* amorphous In-Ga-Zn oxide (In:Ga:Zn = 2:1:2), Zn atom (neighbours O at 1.89, 2.00, 2.01 and 2.13 Å; nearest metal Zn at 2.99 Å; 3.56 Å from the defect) at interstitial H (charge +1; as a hydroxyl; nearest metals Ga at 2.3 Å, Zn at 2.5 Å, In at 2.5 Å, Ga at 2.6 Å and Zn at 2.9 Å): LAK ΔSCF on r2SCAN geometries (remark: not checked against measurements; a learned potential made the glass; without the cell's charged background, about 0.2 eV higher per unit of positive charge) XPS chemical shift ΔE_b of the Zn 2p level relative to its mean in the defect-free film 0.21 eV
* non-crystalline In–Ga–Zn oxide with [In]:[Ga]:[Zn] = 3:1:1, Zn atom (neighbours O at 1.97, 2.00 and 2.00 Å; H at 1.76 Å; nearest metal In at 3.08 Å; 1.76 Å from the defect) at an O vacancy holding two H (charge +2; as one H on metal and a hydroxyl; the missing O was bonded to 1 In and 3 Zn; nearest metals In at 2.0 Å, Zn at 2.1 Å, Zn at 2.3 Å, Zn at 2.8 Å and Zn at 3.1 Å): HSE06 ΔSCF on r2SCAN geometries (remark: not checked against measurements; a learned potential made the glass; without the cell's charged background, about 0.2 eV higher per unit of positive charge) XPS chemical shift ΔE_b of the Zn 2p level relative to its mean in the defect-free film 0.61 eV
* non-crystalline In–Ga–Zn oxide with [In]:[Ga]:[Zn] = 1:3:6, Zn atom (neighbours O at 1.86, 1.87 and 1.92 Å; nearest metal Zn at 2.96 Å; 2.77 Å from the defect) at interstitial H (charge +1; as a hydroxyl; nearest metals Zn at 2.4 Å, Ga at 2.5 Å, Zn at 2.6 Å, Zn at 2.8 Å and Zn at 2.9 Å): LAK ΔSCF on r2SCAN geometries (remark: not checked against measurements; a learned potential made the glass; without the cell's charged background, about 0.2 eV higher per unit of positive charge) XPS chemical shift ΔE_b of the Zn 2p level relative to its mean in the defect-free film 0.46 eV
* amorphous Al2O3 on ZnO(11-20), Zn atom (bonded to 4 O at 1.97 to 1.98 Å; 5.6 Å into the ZnO from the interface) in a stack: HSE06 ΔSCF (remark: atoms' shifts narrowly missed their lab check; one small model of the interface) Zn 2p binding energy shift relative to the average inside the ZnO layer 0.00 eV
* non-crystalline In–Ga–Zn oxide with [In]:[Ga]:[Zn] = 1:1:2, Zn atom (neighbours O at 1.93, 2.00 and 2.03 Å; H at 1.66 Å; nearest metal Zn at 2.57 Å; 1.66 Å from the defect) at interstitial H (charge -1; as H on metal; nearest metals Zn at 1.7 Å, Zn at 1.8 Å, Ga at 2.2 Å, Zn at 2.9 Å and Zn at 3.1 Å): HSE06 ΔSCF on r2SCAN geometries (remark: not checked against measurements; a learned potential made the glass; usually not the lowest form at this charge; includes a lasting rearrangement of the glass; without the cell's charged background, about 0.2 eV higher per unit of positive charge) XPS chemical shift ΔE_b of the Zn 2p level relative to its mean in the defect-free film 0.24 eV
* reduced-density amorphous InGaZnO4 (ρ = 5.24 g cm⁻³), Zn atom (with a share of the trapped electrons; neighbours O at 1.94 and 2.07 Å; nearest metal Ga at 2.51 Å; 1.57 Å from the defect) at an O vacancy (charge 0; the missing O was bonded to 1 In, 1 Ga and 1 Zn; nearest metals Zn at 1.6 Å, Ga at 1.8 Å, In at 2.5 Å, Zn at 2.6 Å and In at 3.1 Å): HSE06 ΔSCF on r2SCAN geometries (remark: not checked against measurements; a learned potential made the glass) XPS chemical shift ΔE_b of the Zn 2p level relative to its mean in the defect-free film 0.33 eV
* non-crystalline In–Ga–Zn oxide with [In]:[Ga]:[Zn] = 1:2:1, Zn atom (neighbours O at 1.98, 1.99, 2.16, 2.22 and 2.34 Å; nearest metal Ga at 3.22 Å; 2.44 Å from the defect) at interstitial H (charge +1; as a hydroxyl; nearest metals Ga at 2.4 Å, Ga at 2.4 Å, Zn at 2.4 Å, Ga at 2.7 Å and Zn at 2.9 Å): r2SCAN ΔSCF (remark: not checked against measurements; a learned potential made the glass; without the cell's charged background, about 0.2 eV higher per unit of positive charge) XPS chemical shift ΔE_b of the Zn 2p level relative to its mean in the defect-free film 0.37 eV
* amorphous indium zinc oxide with an atomic In:Zn ratio of 2:1, Zn atom (neighbours O at 1.93, 2.02 and 2.03 Å; H at 1.63 Å; nearest metal Zn at 2.88 Å; 1.63 Å from the defect) at interstitial H (charge -1; as H on metal; nearest metals Zn at 1.6 Å, In at 2.1 Å, In at 3.1 Å, In at 3.6 Å and Zn at 3.6 Å): r2SCAN ΔSCF (remark: not checked against measurements; a learned potential made the glass; usually not the lowest form at this charge; without the cell's charged background, about 0.2 eV higher per unit of positive charge) XPS chemical shift ΔE_b of the Zn 2p level relative to its mean in the defect-free film -0.14 eV